crystal	symmetry	functional	result
trigonal V₃GaCN	P-3m1	r2SCAN	minimum V–C interatomic distance 1.99 Å; minimum V–N interatomic distance 2.01 Å; minimum V–Ga interatomic distance 2.70 Å
monoclinic MnAmI₆	C2/m	r2SCAN+U+rVV10	minimum Mn–I interatomic distance 2.89 Å; minimum Am–I interatomic distance 3.03 Å
monoclinic ScZr₃Zn₆	P2₁/m	r2SCAN	minimum Sc–Zn interatomic distance 2.71 Å; shortest Zn–Zn distance 2.76 Å; minimum Zr–Zn interatomic distance 2.76 Å
tetragonal DyRh₂Ge₂	I4/mmm	r2SCAN	minimum Rh–Ge interatomic distance 2.44 Å; minimum Dy–Ge interatomic distance 3.16 Å
triclinic C₂₁H₃₄O₄SSi	P1	r2SCAN+rVV10	minimum H–O interatomic distance 0.97 Å; minimum H–C interatomic distance 1.08 Å; shortest C–C distance 1.33 Å; minimum C–O interatomic distance 1.42 Å; minimum O–S interatomic distance 1.45 Å; minimum Si–O interatomic distance 1.66 Å
Sr4SiAs4	P42/nmc	r2SCAN+rVV10	minimum Si–As interatomic distance 2.39 Å; minimum Sr–Si interatomic distance 3.15 Å
CsK2LiH4	Cmcm	r2SCAN	minimum Li–H interatomic distance 1.87 Å; minimum K–H interatomic distance 2.72 Å; minimum Cs–H interatomic distance 3.16 Å
orthorhombic Hf₃Ru	Immm	r2SCAN	minimum Hf–Ru interatomic distance 2.72 Å
monoclinic CoPd₄Pt	C2/m	r2SCAN	shortest Pd–Pd distance 2.72 Å; minimum Co–Pd interatomic distance 2.73 Å; minimum Pd–Pt interatomic distance 2.73 Å
tetragonal Mg₂GaSn₃	P4/mmm	r2SCAN	shortest Sn–Sn distance 3.07 Å; minimum Ga–Sn interatomic distance 3.11 Å; minimum Mg–Ga interatomic distance 3.13 Å; minimum Mg–Sn interatomic distance 3.14 Å
rhombohedral Y₈AuSe₄S₃	R-3m	r2SCAN	minimum Y–S interatomic distance 2.78 Å; minimum Y–Au interatomic distance 2.82 Å; minimum Y–Se interatomic distance 2.90 Å
tetragonal ordered YMg₀.₅Zn₀.₅	P4/mmm	r2SCAN	minimum Y–Mg interatomic distance 3.19 Å; minimum Y–Zn interatomic distance 3.19 Å